Calculated properties

## amorphous In-Ga-Zn oxide (In:Ga:Zn = 3:2:1), O atom (neighbours Ga at 1.82 Å (which has 4 O), Ga at 1.88 Å (5 O), In at 2.10 Å (5 O); 3.81 Å from the defect) at an O vacancy holding one H (charge -1; as H on metal; the missing O was bonded to 2 In, 1 Ga and 1 Zn; nearest metals Zn at 1.8 Å, Ga at 2.0 Å, In at 2.2 Å, In at 2.6 Å and In at 3.3 Å)
r2SCAN results
remark: such values missed their lab check; a learned potential made the glass; it may ionize in a larger cell; metals trap two of the electrons, and in HSE06 such forms are almost never as stable as charge +1; includes a lasting rearrangement of the glass
NQCC C_Q for ¹⁷O: 5.42 MHz
quadrupolar asymmetry parameter ηQ: 0.31

## glassy In₂O₃, O atom (bonded to 4 In; 3.50 Å from the defect) at an O vacancy with one H 3.8 Å away (charge -1; as H on metal; the missing O was bonded to 3 In; the metals nearest to the vacant site are In at 1.8 Å, In at 1.9 Å, In at 2.2 Å, In at 3.5 Å and In at 3.5 Å)
HSE06 on r2SCAN geometries results
remark: such values missed their lab check; a learned potential made the glass; it may ionize in a larger cell; metals trap two of the electrons, and in HSE06 such forms are almost never as stable as charge +1
NQCC C_Q for ¹⁷O: -2.02 MHz